Computed values

monoclinic AuS (space group P21/c) by r²SCAN (remark: doubtful: two programs disagree under PBEsol) → theoretical band gap 0.46 eV
ZrAu4 (space group I4/m), +2% biaxial strain in the (001) plane by optB86b-vdW → electronic density of states near the Fermi level (within about 0.2 eV) 0.369 states/eV per atom
Ga3Al3P4Sb2 (space group P3m1) by GGA-PBEsol → elastic stiffness constant C44 33.58 GPa, ν_H 0.274, Vickers hardness (empirical model) 5.529 GPa, longitudinal wave velocity of the polycrystalline aggregate 5.454 km/s, polycrystalline shear wave velocity 3.045 km/s, Debye temperature from elastic constants 354.7 K
rhombohedral BiGe6As (space group R3m) by r²SCAN+rVV10 (remark: doubtful) → electronic density of states near the Fermi level (within about 0.2 eV) 0.483 states/eV per atom
monoclinic VMo2PtS8 (space group P2/m) by rev-vdW-DF2 → cell volume per atom 17.9 Å3/atom
C6H12N2O4 (space group P-1) by r²SCAN+rVV10 → theoretical minimum direct band gap 3.553 eV
rhombohedral TaNbRuCo3 (space group R3m), (11-20) biaxial strain, ε = +0.8% by r²SCAN → theoretical band gap 0.00 eV
BiSbTe3, two-dimensional structure, uniaxial strain of +1% parallel to the shortest primitive vector by HSEsol → theoretical minimum direct band gap 1.399 eV
C10H4O2S4 (space group P-1) by DD-r²SCANH → theoretical minimum direct band gap 3.061 eV
tetragonal ZnLa5S8 (space group I-4) by LDA (remark: doubtful: it includes the strain energy of another functional's geometry) → heat of formation -2.02 eV/atom
CdHg3Sn2Si2P8 (space group C2) by rSCAN (remark: doubtful: it includes the strain energy of another functional's geometry) → heat of formation -0.06 eV/atom
trigonal VTaSiC3 (space group P3m1) by GGA-PBEsol → theoretical band gap 0.00 eV